Simulation summary

At the ωB97M-V/SMD//B3LYP-D4 level, the aqueous cleavage of the Si-Cl bond of Si(SiH3)3-Cl (a cluster model of silicon after a halogen's etch) by water (helped by F⁻) (microsolvated by 3 additional H2O, c(etchant) = 1 mol/L, direct path without an adduct) (remark: this method missed its lab check; rough, as its top isn't a saddle) shows a ΔG‡ at 25 °C (maximum rise in G from the reactants or any prior on- or off-path minimum) of 63.0 kJ mol⁻¹, a log10(k_Eyring/s⁻¹) per bond at 25 °C with 1 mol/L etchant of 1.7 and a log10 k_Eyring (second order, per bond, k in L mol⁻¹ s⁻¹, dilute limit, 25 °C) of 6.5.
At the ωB97M-V/SMD//B3LYP-D4 level, the aqueous cleavage of the Si-N bond of Si(OH)3-NHSi(CH3)3 (a cluster model of SiCN) by acid hydrolysis with H3O⁺ (3 further explicit waters, etchant at 1 mol/L, an alternative to the lowest path found, associative path) (remark: this method missed its lab check; the vibrations don't confirm a saddle; ωB97M-V's Si-N barriers are far below those from measured etch rates) shows a largest free energy barrier at 25 °C measured from the reactants or any preceding minimum of 40.5 kJ mol⁻¹.
According to LC-ωPBE-D3(BJ)/SMD//B3LYP-D4, neutral Si–O bond hydrolysis in Si(OH)2F–OSiH3 (SiO2 cluster model) in water (associative reaction in pure water with 3 more waters included explicitly) (remark: this method missed its lab check) has a largest free energy barrier at 25 °C measured from the reactants or any preceding minimum of 54.8 kJ mol⁻¹ and a log₁₀(k_TST/s⁻¹) per bond (pure H₂O, 25 °C) of 3.2.
According to LC-ωPBE-D3(BJ)/SMD//B3LYP-D4, the reaction of HF with Y(OH)F(H2O)–OY(OH)2(H2O) (model compound for Y2O3) that cleaves the Y–O linkage in aqueous solution (3 additional explicit water molecules, 1 M etchant, pathway in which the metal first binds the incoming group) (remark: this method missed its lab check; another path, with a much lower barrier, may be taken instead; the metal has fewer neighbors than in many solids, so may react far more easily than its film; the metal may hold too few waters; ωB97M-V's barriers on metals are below measured ones; forms with a further bridge, which can be much lower, were left out) has a largest free energy barrier at 25 °C measured from the reactants or any preceding minimum of 41.2 kJ mol⁻¹ and a log10(k_Eyring/s⁻¹) per bond at 25 °C with 1 mol/L etchant of 5.6.
At the LC-ωPBE-D3(BJ)/SMD//B3LYP-D4 level, the reaction of HCl with MoO2(OH)–OMoO2OH (model compound for MoO3) that cleaves the Mo–O linkage in aqueous solution (explicit solvation by 3 extra waters, 1 molar etchant in preassociated form, bond from metal to entering group formed first) (remark: this method missed its lab check; the metal has fewer neighbors than in many solids, so may react far more easily than its film; the metal may hold too few waters; ωB97M-V's barriers on metals are below measured ones; forms with a further bridge, which can be much lower, were left out) shows a largest free energy barrier at 25 °C measured from the reactants or any preceding minimum of 89.1 kJ mol⁻¹ and a decadic logarithm of the Eyring–Polanyi rate per bond in s⁻¹ at 25 °C with the pre-formed etchant complex at 1 mol dm⁻³ of -2.8.
At the r2SCAN-D4/SMD//B3LYP-D4 level, the breaking of the Al-Sb bond in a cluster model of AlSb, Al(OH)2(H2O)-SbH2, on reaction with OH⁻ in the aqueous phase (3 additional explicit water molecules, 1 M etchant, hydrolysis) (remark: this method missed its lab check; the metal has fewer neighbors than in many solids, so may react far more easily than its film; the metal may hold too few waters; ωB97M-V's barriers on metals are below measured ones) shows a largest free energy barrier at 25 °C measured from the reactants or any preceding minimum of 5.7 kJ mol⁻¹ and a log10(k_Eyring/s⁻¹) per bond at 25 °C with 1 mol/L etchant of 11.8.
According to r2SCAN-D4/SMD//B3LYP-D4, bond-breaking attack by aqueous HF, with H3PO4 present, on the Si–O bond of the low-k SiOCH model cluster Si(OSiH3)2(CH3)–OSiH3 (3 extra explicit H2O, [preassociated etchant] = 1 M, associative mechanism) (remark: this method missed its lab check) has a largest free energy barrier at 25 °C measured from the reactants or any preceding minimum of 73.3 kJ mol⁻¹ and a decadic logarithm of the Eyring–Polanyi rate per bond in s⁻¹ at 25 °C with the pre-formed etchant complex at 1 mol dm⁻³ of -0.1.
At the r2SCAN-D4/SMD//B3LYP-D4 level, the aqueous cleavage of the Si-O bond of Si(OH)3-OCH3 (a cluster model of deposited SiO2) by water (3 further explicit waters, in pure water, associative path) (remark: this method missed its lab check) shows a largest free energy barrier at 25 °C measured from the reactants or any preceding minimum of 74.1 kJ mol⁻¹ and a log₁₀(k_TST/s⁻¹) per bond (pure H₂O, 25 °C) of -0.2.
According to r2SCAN-D4/SMD//B3LYP-D4, the Si-N cleavage reaction in the SiN_x wet etch by aqueous NH3 (model cluster Si(NH2)2(OH)-NHSiH3) (1 M etchant, 3 more waters treated explicitly, associative channel, distinct from the lowest-lying path found) (remark: this method missed its lab check; ωB97M-V's Si-N barriers are far below those from measured etch rates) has a largest free energy barrier at 25 °C measured from the reactants or any preceding minimum of 91.6 kJ mol⁻¹.
At the ωB97M-V/SMD//B3LYP-D4 level, HOCl oxidation of the Si–H bond of the Si model cluster SiH(SiH3)2–H in water (oxidation by a one-step mechanism, 1 mol dm⁻³ etchant, 3 explicit water molecules added) (remark: this method missed its lab check; B3LYP-D4 and ωB97M-V disagree, so the saddle may be misplaced) shows a largest free energy barrier at 25 °C measured from the reactants or any preceding minimum of 149.8 kJ mol⁻¹, a log10(k_Eyring/s⁻¹) per bond at 25 °C with 1 mol/L etchant of -13.5 and a log10 k_Eyring (second order, per bond, k in L mol⁻¹ s⁻¹, dilute limit, 25 °C) of -13.5.
According to PBE0-D3(BJ)/SMD//B3LYP-D4, the oxidation of the Ge–Si bond in the SiGe cluster model Ge(SiH3)(OH)2-SiH3 by H2O2 in aqueous solution (stepwise oxidation mechanism, 4 additional explicit waters, etchant concentration 1 mol/L) (remark: this method missed its lab check; ωB97M-V's barriers for Ge and SiGe are far above those from measured etch rates) has a largest free energy barrier at 25 °C measured from the reactants or any preceding minimum of 80.3 kJ mol⁻¹ and a log10(k_Eyring/s⁻¹) per bond at 25 °C with 1 mol/L etchant of -1.3.
According to PBE0-D3(BJ)/SMD//B3LYP-D4, the [B(OH)F2-OSiH3]⁻ + HF2⁻ reaction (B–O bond cleavage, aqueous, cluster model of borosilicate glass) (3 additional explicit water molecules, 1 M etchant, dissociative pathway) (remark: this method missed its lab check; continuum solvation is poor at so high a charge; rough, as its top isn't a saddle) has a largest free energy barrier at 25 °C measured from the reactants or any preceding minimum of 87.4 kJ mol⁻¹ and a log10(k_Eyring/s⁻¹) per bond at 25 °C with 1 mol/L etchant of -2.5.